Calculated properties

monoclinic ZrO2, Y incorporated on the Zr sublattice neighboring Ge incorporated on the Zr sublattice (Y_Zr–Ge_Zr), charge 0, spin 1/2, about C1 symmetry, nucleus: O with 1 Ge at 1.87 Å, 1 Zr at 2.19 Å and 1 Y at 2.59 Å, 2.2 Å from the atom with the most spin
functional: DD-PBE0 on HSE06 geometries
remark: a lower, rearranged state exists
¹⁷O Fermi contact term: -49.1 MHz
¹⁷O anisotropic HFCC A_aniso (A∥ = A_iso + 2A_aniso): -70.5 MHz
¹⁷O NQCC: 8.03 MHz
spin density integrated over the atom's Voronoi cell: 0.442 electrons

β-Si3N4 (0001) surface without adsorbates, Xe atom (bonded to Si of the surface) of reacted XeF2 (split into Xe (on Si) and 2 × F (on Si)), adsorbed at an areal density of 0.67/nm²
functional: HSE06 ΔSCF on r2SCAN+rVV10 geometries
remark: not checked against measurements; the surface is metastable, as it has a lower form; other products may be lower; less sure, as electrons probably drifted into a level that the hole pulls down
Xe 3d5/2 binding energy shift relative to Xe bonded to 2 F in gas-phase XeF2: -2.92 eV

reaction Rh(CH2CHCHCH2)(Cp)* + O* → Rh(cyclo[CCHCHCHCH])(CH2CHCHCH2)* + OH* on Rh(100)
functional: RPBE//rev-vdW-DF2
remark: this method puts whole depositions too far uphill; an adsorbate's ring lies on the surface, and has nearly left its metal
ΔE_r (each adsorbed species calculated separately): -0.97 eV

4H-SiC, Cl incorporated on the C sublattice neighboring Al incorporated on the Si sublattice (Cl_C–Al_Si), 4H polytype, charge -1, spin 1/2, on the hexagonal site of C and the quasi-cubic site of Si, about C1 symmetry, nucleus: Si with 3 C at 1.83 to 1.84 Å, 1 Cl at 2.47 Å and 1 Si at 2.63 Å, with the most spin
functional: DD-PBE0 on HSE06 geometries
spin density integrated over the atom's Voronoi cell: 0.310 electrons

reactant complex (RC) for the ligand-exchange reaction Ti(C2H5)Cl3 + Zn(C2H5)2 → Ti(C2H5)2Cl2 + Zn(C2H5)Cl in the gas phase, S = 0
functional: ωB97X-D3(BJ)
Ti-Cl internuclear distance for the bond broken in going from reactants to products: 2.32 Å
Ti-Cl Mayer bond order (bond broken by the reaction): 0.87
Zn-C internuclear distance for the bond broken in going from reactants to products: 2.06 Å
Zn-C Mayer bond order (bond broken by the reaction): 0.61
Ti–C distance (bond formed in the reaction): 2.38 Å
Ti-C Mayer bond order (bond formed by the reaction): 0.49

hafnium carbide (HfC) (No. 225), Mg_i diffusion
functional: r2SCAN
QTAIM charge of Mg in the ground-state configuration: 1.54 e
μ(Mg) in the lowest-energy state: 0 μ_B
defect relaxation volume in the ground state: 18.1 Å^3
closest Mg-C contact in the lowest-energy structure: 2.05 Å
closest Mg-Hf contact in the lowest-energy structure: 2.33 Å

the reaction Mo(C6H6)2* + O* → Mo(C6H6)* + cyclo[CH(O)CHCHCHCHCH]* on Mo(111)
functional: RPBE//rev-vdW-DF2
remark: this method puts whole depositions too far uphill
ΔE_r (each adsorbed species calculated separately): -2.57 eV

elementary step SiH3CH3* → CH3* + SiH3* on the Si-terminated tetragonal WSi2(112) slab bearing 6.4 Br per nm², A = 1.24 nm²
functional: RPBE//rev-vdW-DF2
remark: the layer has a lower arrangement that the search missed; the surface itself rearranges; the layer rearranges into a higher form than its reference, and a lower one may exist; only an estimate, as no saddle converged
energy of the activated complex relative to the reactant in the gas phase: 3.66 eV
ΔΔE_TS (covered − clean, each vs. gas phase): 2.06 eV

fluorinated β-Ga2O3(010) (terminal F 2.9 nm⁻², bridging F 8.7 nm⁻²), C atom (in C3H9Si; bonded to 3 H and Si; one of 3 alike) of reacted SiMe3Cl (split into C3H9Si (on F) and Cl (on Ga)), adsorbed at an areal density of 0.73/nm²
functional: HSE06 ΔSCF on r2SCAN+rVV10 geometries
remark: its lab check passed, but had no case like this; the surface is metastable, as it has a lower form; other products may be lower
BE(C 1s) relative to E_vac of the surface prior to adsorption (single-line experimental calibration): 290.08 eV

Ge dangling bond (backed by two Ge and one Si) with added F near the interface of SiO2 on relaxed Si0.25Ge0.75(001), 0.5 Å from interface 2 on the Si0.25Ge0.75 side
functional: r2SCAN
remark: one site in one model; shallow levels aren't counted; a lower structure may be missing
stable charge state for E_F from E_V to E_C in Si0.25Ge0.75: 0.00 e

perovskite-type CaTiO3 containing 2 K on Ca sites and 2 Ta on Ti sites per 8 formula units, a single unstressed quasirandom cell of Cc symmetry, pseudocubic lattice parameters a ≤ b ≤ c
functional: PBEsol on r2SCAN+rVV10 geometries
remark: not checked against measurements
mean O Born charge Z* parallel to a: -3.06 e
average Born dynamical charge of O along b: -3.06 e
mean Born effective charge Z*_cc of O: -2.85 e

O + Al(CH3)3 → OH + Al(CH2)(CH3)2 (abstraction, gas phase)
functional: r2SCAN-D4//ωB97X-D3(BJ)
remark: the same calculation in ωB97M-V missed its lab check on activation energies; the saddle lies below the separated products
H(TS) − H(separated reactants) at 298 K on the triplet (S = 1) surface: -155.0 kJ mol⁻¹

reaction Ru(dmpd)2* → Ru(CH3C(CH2)CC(CH2)CH3)(dmpd)* + H* on Ru(10-11), dmpd: 2,4-dimethylpentadienyl
functional: RPBE//rev-vdW-DF2
remark: this method puts whole depositions too far uphill; close to its periodic image, so may depend on the cell's size
ΔE_r (each adsorbed species calculated separately): -2.51 eV

vacant Si site near the interface of SiO2 on 4H-SiC(11-20), depth 0.7 Å on the 4H-SiC side of interface 2, 3C+1O coordination
functional: r2SCAN
remark: one site in one model; the defect moves or rebonds away from this site; includes a wider rearrangement of the stack; not converged with the cell's size; the same calculation in HSE06 missed its lab check
(+2/+1) charge transition level above the VBM of 4H-SiC: 0.81 eV

amorphous Al2O3 on amorphous InGaZnO4, Al atom (bonded to 4 O at 1.73 to 1.79 Å; 2.3 Å from the defect's centre; 3.4 Å into the amorphous Al2O3 from the interface) at an O vacancy with added H (charge +3; 3.4 Å into the amorphous Al2O3 from the interface) in a stack
functional: PBEsol ΔSCF on HSE06 geometries
remark: atoms' shifts narrowly missed their lab check; one small model of the interface; includes a wider rearrangement of the stack; atoms move off their sites; the passivant doesn't stay bonded at the defect; the frozen core made Al's shifts 12% off in test molecules
Al 2p core-level shift with respect to the mean binding energy in the interior of a-Al2O3 without the defect: 0.29 eV
initial-state term of the Al 2p XPS chemical shift, measured from the mean peak position within the amorphous Al2O3 layer of the model without the defect: 0.23 eV
Al 2p CLS, screening part (ref. mean line inside defect-free a-Al2O3): 0.06 eV

Al_Hf in the Mo(110)/m-HfO2(010)/Mo(110) stack, 5.5 angstrom from the electrode's outer atomic plane at interface no. 1, inside monoclinic HfO2, bonding partners 7 O, 9.4×10¹³ per square centimetre
functional: HSE06
remark: one site in one model; a hybrid's energy for a metal is a doubtful reference; not checked against measurements
formation energy with E_F pinned to the electrode's Fermi level, against fcc Al and hcp Hf: 2.03 eV

interstitial H in amorphous In-Ga-Sn oxide (In:Ga:Sn = 4:1:1)
functional: HSE06
remark: a learned potential made the glass; not checked against measurements; some of its traps are shallow in r2SCAN, and may ionise in a larger cell
σ[E(OH + 2 adjacent trapped e⁻) − E(hydride)] across sites for q = -1: 0.48 eV

bare tetragonal SrTiO3(001), TiO2-ended, ordered monolayer of the thiol C10H5F17S (R-SH → RS* + H*, R = 1H,1H,2H,2H-perfluorodecyl, H* on a surface anion), 1.65 × 10¹⁴ molecules/cm², 1 per cell
functional: BEEF-vdW on rev-vdW-DF2 geometries
remark: not checked against measurements
SAM formation energy per molecule vs the unfunctionalized surface and gas-phase precursor (negative if exothermic): -1.87 eV

rock-salt PbSe (Fm-3m), Bi on Pb's site, in the growth that favours it most, with chemical potentials relative to the elements of 0 eV for Bi and -0.6 eV for Pb
functional: r2SCAN+rVV10 with HSE06 band edges + a hydrogenic model with r2SCAN's band mass
remark: not checked against measurements
E_f(q = 0, E_F = E_VBM): 0.35 eV

wurtzite GaN (P63mc), B on Ga's site next to B on Ga's site, charge +1, C1 symmetry
functional: PBEsol at r2SCAN's lattice
remark: further local modes may be missing
mean bond length d_B–N over 3 bonds of the defect B that forms the shortest single B–N contact: 1.528 Å
average B–N bond length (3 bonds) for the defect B atom farther from its nearest N: 1.627 Å

an intermediate of the gas-phase ligand exchange MoOF4 + BCl3 → MoOClF3 + BCl2F, singlet, with both the old and the new bonds
functional: ωB97X-D3(BJ)
Mo-F internuclear distance for the bond broken in going from reactants to products: 2.08 Å
Mo-F Mayer bond order (bond broken by the reaction): 0.38
B-Cl internuclear distance for the bond broken in going from reactants to products: 1.93 Å
B-Cl Mayer bond order (bond broken by the reaction): 0.82
Mo–Cl distance (bond formed in the reaction): 2.63 Å
Mo-Cl Mayer bond order (bond formed by the reaction): 0.54

non-polar orthorhombic (Pbcn) HfO2 with Sr on 6.25% of the cation sites and Nb on 12.5% of the cation sites, stress-free, one quasi-random Hf26Nb4Sr2O64 cell
functional: r2SCAN+rVV10
ECN of Nb: 5.5
average bond length of Nb: 1.984 Å
ECN of Hf: 5.8
average bond length of Hf: 2.085 Å
ECN of Sr: 6.7
average bond length of Sr: 2.438 Å

wurtzite AlN (P63mc), interstitial Fe, neutral, 2 unpaired electrons
functional: PBEsol (partly with r2SCAN force constants) + T-matrix
remark: not checked against measurements; leaves out scattering by the defect's spin or reorientation
lowest-lying phonon scattering resonance frequency, phase-shift derived, sharp or broad: 3.4 THz

gaseous NiF(iPr-amd)⁻, anion of: (N,N'-diisopropylacetamidinato)fluoronickel
functional: ωB97M-V//ωB97X-D3(BJ)
spin degeneracy of the electronic ground state: 2